Simulation summary

[PBEsol on HSE06 geometries] alpha-Al₂O₃ in No. 167, C on the Al site neighboring Y on the Al site, charge +2, spin 1/2, about C1 symmetry, nucleus: Al with 5 O at 1.80 to 1.95 Å, 1.85 Å from the atom with the most spin (remark: the isotropic part lacks core polarization): isotropic ²⁷Al hyperfine coupling a = -12.4 MHz, axial ²⁷Al hyperfine coupling b (A∥ = a + 2b) = 0.69 MHz
[DD-PBE0 on HSE06 geometries] wurtzite AlN in No. 186, Zn on the Al site neighboring an Al-site vacancy, charge 0, spin 1, about Cs symmetry, nucleus: Al with 4 N at 1.87 to 1.88 Å, 5.11 Å from the atom with the most spin, mean of 2 alike (remark: the ground state is unsure; may be spin-contaminated; the isotropic part lacks core polarization): isotropic ²⁷Al hyperfine coupling a = -14.5 MHz, axial ²⁷Al hyperfine coupling b (A∥ = a + 2b) = 0.67 MHz